{"compound": "CdF10Pb4", "space_group": "R-3m, no. 166", "method": "r²SCAN", "m* of holes parallel to the (001) plane [m₀]": 4.6}
{"compound": "GeMgN4Sr3", "space_group": "Pnna, no. 52", "method": "r²SCAN", "conduction-band effective mass [m₀]": 0.32}
{"compound": "ordered Ba0.5Ca0.5PtAs", "space_group": "P-3m1, no. 164", "method": "r²SCAN", "n(Ba 5p) per atom summed over filled states": 6.0, "occupied Ba 5p band centre relative to EF [eV]": -13.35, "n(Pt 5d) per atom summed over filled states": 9.2, "occupied Pt 5d band centre relative to EF [eV]": -3.05, "n(As 4s) per atom summed over filled states": 1.7, "occupied As 4s band centre relative to EF [eV]": -11.17}
{"compound": "MnZr3", "space_group": "P4/mmm, no. 123", "method": "r²SCAN", "unscreened Drude ħω_p [eV]": 3.68, "minimum unscreened plasma energy over polarizations [eV]": 2.63, "lowest bulk plasmon energy [eV]": 16.27, "LSPR quality factor −ε′/ε″ (λ = 633 nm)": 0.38, "total solar absorptance of an opaque surface [%]": 37, "visible transmittance T_vis at a film thickness of 10 nm [%]": 26}
{"compound": "MgAg4Al3", "space_group": "C2/m", "method": "r²SCAN", "spectral extent of optical hyperbolicity [eV]": 0.00, "mean ε2 over 800–2500 nm (interband only, no Drude term)": 43}
{"compound": "Ba3Fe2O9Y", "space_group": "P3m1, no. 156", "method": "r²SCAN+U", "formation energy [eV/atom]": -2.55}
{"compound": "Mo2Ta", "space_group": "P4/mmm, no. 123", "method": "r²SCAN", "DOS at the Fermi level (SOC included) [per eV per atom]": 0.44}
{"compound": "F6KNaTh", "space_group": "P-3, no. 147", "method": "r²SCAN", "energy separation ΔE to the next valence band [eV]": 0.00}